[HSE06-D3(BJ)//r2SCAN+rVV10] hydroxylated α-cristobalite SiO2(101) (4.9 OH/nm², single silanols), etch step (*O)SiF2(CH3) + HF(g) + H2O(g) → *OH + H2O(g) + SiF3(CH3)(g) (HF breaking the last Si-O back bond, with H2O as the proton's relay), 1.63 nm² surface cell (remark: not checked against measurements): co-adsorption energy of both molecules before reaction (negative if bound) = -1.37 eV, reaction energy (from the separated reactants to the separated products) = 0.06 eV, reaction energy (from the separated reactants to the adsorbed products, before desorption) = -0.97 eV, desorption energy of both gaseous products = 1.03 eV